{"formula": "Pb2UO2(PO4)2", "sg": "P-1", "case": "(011) surface", "xc": "DFT (r2SCAN)", "surface energy σ [J/m2]": 0.4}
{"formula": "VW(101) surface", "sg": "Cmmm", "xc": "DFT-PBEsol", "surface energy σ [J/m2]": 3.5}
{"formula": "CdSc8Hf3Zr4N16(10-14) surface", "sg": "R3m", "xc": "DFT (r2SCAN)", "surface energy σ [J/m2]": 1.4}
{"formula": "Ti2Ta2Ga5Sb3(031) surface", "sg": "P2", "xc": "r2SCAN+rVV10", "surface energy σ [J/m2]": 1.4}
{"formula": "GaGePN4(14-50) surface", "sg": "R3", "xc": "DFT (r2SCAN)", "remark": "may be polar", "surface energy σ [J/m2]": 2.2}
{"formula": "MgNiMnF6(110) surface", "sg": "P42nm", "xc": "r2SCAN+U", "surface energy σ [J/m2]": 0.7}
{"formula": "ordered W0.5Mo0.5B2(111) surface", "sg": "Pmmn", "xc": "DFT (r2SCAN)", "surface energy σ [J/m2]": 3.3}
{"formula": "Ga2Te5", "sg": "I4/m", "case": "(101) surface", "xc": "r2SCAN+rVV10", "surface energy σ [J/m2]": 0.4}
{"formula": "Al3SiP2ON7(001) surface", "sg": "Pm", "xc": "DFT (r2SCAN)", "remark": "may be polar", "surface energy σ [J/m2]": 1.9}
{"formula": "C40 VSi2", "sg": "P6422", "case": "(0001) surface", "xc": "DFT (r2SCAN)", "surface energy σ [J/m2]": 2.1}
{"formula": "SbB3N3(0001) surface", "sg": "P3", "xc": "r2SCAN+rVV10", "surface energy σ [J/m2]": 0.1}
{"formula": "TlBa2NbO6(001) surface", "sg": "I4/m", "xc": "DFT (r2SCAN)", "surface energy σ [J/m2]": 1.0}
{"formula": "orthorhombic ZnGeN2(210) surface", "xc": "r2SCAN+rVV10", "surface energy σ [J/m2]": 2.2}
{"formula": "Ba2C3(310) surface", "sg": "I-43d", "xc": "DFT (r2SCAN)", "surface energy σ [J/m2]": 0.5}
{"formula": "LiIn4P3TeS(11-26) surface", "sg": "R3m", "xc": "r2SCAN+rVV10", "surface energy σ [J/m2]": 0.7}
{"formula": "Ba4PdAs2(001) surface", "sg": "I-42d", "xc": "r2SCAN+rVV10", "surface energy σ [J/m2]": 0.7}